Computed values

Cd4BeS5 in R3m by GW (G₀W₀@r2SCAN) => theoretical E$_g$^dir 2.422 eV
wadsleyite (dimagnesium silicate), (001) biaxial strain, ε = +2.4% by PBEsol => theoretical E$_g$^dir 4.377 eV; vs experiment: unstrained Mg2SiO4 (forsterite, Pnma): band gap 7.8 eV
In$_3$GaSb$_4$ (indium gallium antimonide) in I-42m, uniaxially strained by +2% along [110] by HSE06 => theoretical E$_g$^dir 0.211 eV
BaSr$_5$ZrO$_8$ (barium strontium zirconium oxide) in Immm by r2SCAN0 => theoretical E$_g$^dir 5.791 eV
Sb$_4$S$_3$Se$_2$Te in P3m1, uniaxially strained by -0.75% along [1-100] by HSE06+D3 => theoretical E$_g$^dir 0.774 eV, total energy per atom referenced to zero strain 0.320 meV/atom, uniaxial normal stress (compression negative) -0.527 GPa
MgSiS$_3$ in C2/c by SCAN => theoretical E$_g$^dir 2.542 eV
MgPbP$_2$ (magnesium lead phosphide) in I-42d, uniaxially strained by +2.4% along [001] by LDA => theoretical E$_g$^dir 0.305 eV
plumbic oxide in Pnma, (010) biaxial strain, ε$_∥$ = +1.5%, ε$_⊥$ = 0 by TASK (remark: doubtful: the gap is so narrow that the bands may be crossed or inverted) => theoretical E$_g$^dir 0.291 eV
C14H9I in Pnma, at 6 GPa by HSE06+D3(BJ) (remark: doubtful: the cell isn't fully relaxed) => theoretical E$_g$^dir 3.043 eV, directional harmonic mean hole mass ⟨1/m$_h$*⟩⁻¹ 1.500 m_0
SrCaS$_2$O$_8$ in R-3, uniaxially strained by +0.8% along [0001] by HSE12 => theoretical E$_g$^dir 8.583 eV
Pb$_2$ScBiO$_6$ (lead scandium bismuth oxide) in Fm-3m, in the Ba$_2$ScBiO$_6$ lattice by HSE06 => theoretical E$_g$^dir 3.404 eV
Ca$_2$ZrSnO$_6$ (calcium zirconium tin oxide) in Pm by PBEsol => theoretical E$_g$^dir 3.043 eV
C6H5ClN2O2 in Pc by revPBE0 => theoretical E$_g$^dir 3.228 eV
CsAuSe2 in P4/mbm, at 1.5 GPa by evGW0@r2SCAN => theoretical E$_g$^dir 2.660 eV
wurtz-kesterite CZSiS, uniaxially strained by -0.5% along [100] by revPBE0 => theoretical E$_g$^dir 3.886 eV; vs experiment: unstrained Cu2ZnSiS4 (wurtz-stannite, Pmn21): smallest direct gap 3.32 eV (300 K)
ZnCN2 in R-3m, +2% uniaxial strain along [1-100] by HSE06 => theoretical E$_g$^dir 4.692 eV
C$_{24}$H$_{12}$B$_2$N$_4$S$_4$ in P-1, under an applied pressure of 1.5 GPa by HSE06+D3(BJ) => theoretical E$_g$^dir 1.228 eV
KYO$_2$ (potassium yttrium oxide) in P6$_3$/mmc by QSGW => theoretical E$_g$^dir 7.366 eV
AgCdHgBSe₄ in I-4, No. 82, ε_[100] = +2%, uniaxial by evGW0@r2SCAN => theoretical E$_g$^dir 0.662 eV
lithium rubidium molybdate in P31c, in the RbLiCrO$_4$ lattice by r2SCAN => theoretical E$_g$^dir 5.015 eV
Al2SeS in P21/m by HSE06+D3(BJ) => theoretical E$_g$^dir 2.720 eV, directional harmonic mean hole mass ⟨1/m$_h$*⟩⁻¹ 0.593 m_0
HfSn$_2$O$_6$ (hafnium tin oxide) in P-31m by mBJ => theoretical E$_g$^dir 4.784 eV
magnesium boronitride in P4/mmm, (001) biaxial strain, ε$_∥$ = +2%, ε$_⊥$ = 0 by HSE12s => theoretical E$_g$^dir 1.490 eV, median energy of optical transitions 9.101 eV
C$_2$H$_5$Cl in P2$_1$/c by r2SCAN+D3(BJ) => theoretical E$_g$^dir 6.110 eV
Sr$_2$Cu$_2$MgO$_2$Se$_2$ in I4/mmm by HSE06 => theoretical E$_g$^dir 2.400 eV, directional harmonic mean hole mass ⟨1/m$_h$*⟩⁻¹ 0.603 m_0
Bi2TeO6 in Cmce, -1% biaxial strain in the (100) plane by HSE06 => theoretical E$_g$^dir 2.853 eV
In$_6$P$_3$AsSb$_2$ in P3m1 by r2SCANh (remark: doubtful: the run may have ended in a false, metastable or unconverged electronic or spin state) => theoretical E$_g$^dir 0.224 eV
TeSeO4 in Ima2, -1.5% biaxial strain in the (100) plane by r2SCAN => theoretical E$_g$^dir 3.392 eV
cadmium orthogermanate in Pbam, in the Cd$_2$SnO$_4$ lattice by LDA (remark: doubtful: the gap is so narrow that the bands may be crossed or inverted) => theoretical E$_g$^dir 0.055 eV
C8H6CrO4 in P-1 by evGW0@r2SCAN => theoretical E$_g$^dir 5.021 eV
CsKSn$_2$As$_2$ (cesium potassium tin arsenide) in P3m1 by WC => theoretical E$_g$^dir 0.515 eV
S in P3221, +4.5% biaxial strain in the (11-20) plane, other dimensions held by HSE06+D3 => theoretical E$_g$^dir 3.128 eV, directional harmonic mean hole mass ⟨1/m$_h$*⟩⁻¹ 1.477 m_0, total energy per atom referenced to zero strain 22.54 meV/atom, mean in-plane normal stress in the tension-positive convention 2.857 GPa